DFT results

1. Ag1 Cs1 F6 Ga1 K1 (No. 216): r²SCAN average electron effective mass 0.48 m_e
2. Ge1 In2 O7 Si1 (No. 8): PBEsol+D3(BJ) average electron effective mass 0.31 m_e
3. ordered Hf₀.₅Zr₀.₅Br₃.₅Cl₀.₅ (No. 1): optB88-vdW (remark: doubtful) average electron effective mass 4.75 m_e
4. ordered Cs₀.₅K₀.₅TlO (No. 2): GGA-PBEsol average electron effective mass 0.42 m_e
5. ordered Na₀.₅Li₀.₅Si₂N₃ (No. 8): GGA-PBE average electron effective mass 0.45 m_e
6. La1 Nb1 O8 Sc1 Ta1 (No. 82): GGA-PBEsol average electron effective mass 2.80 m_e
7. F1 Hf1 N1 (No. 31): optB88-vdW average electron effective mass 1.07 m_e
8. Al2 In1 O6 Sc1 (No. 8): AM05 average electron effective mass 0.38 m_e
9. ordered In₀.₄Al₀.₆As (No. 5): LDA average electron effective mass 0.07 m_e
10. ordered Rb₀.₅K₀.₅HInBP₂O₉ (No. 1): GGA-PBE average electron effective mass 0.63 m_e
11. ordered Hf₀.₇₅Zr₀.₂₅Se₂ (No. 164): r²SCAN+rVV10 average electron effective mass 0.44 m_e
12. 2H-WSSe (No. 186), freestanding sheet, number of layers: 1: r²SCAN+rVV10 (remark: doubtful) average electron effective mass 0.35 m_e
13. Cd1 Mg1 O3 Zn1 (No. 8): mBJ average electron effective mass 0.37 m_e
14. S3 Se3 Sn2 Zr1, freestanding sheet: GGA-PBE average electron effective mass 0.54 m_e
15. ZnSiCS (R3m): GLLB-SC average electron effective mass 0.34 m_e
16. ordered Zn₀.₅Cd₀.₅Sn₂O₃ (No. 8): GGA-PBE average electron effective mass 0.76 m_e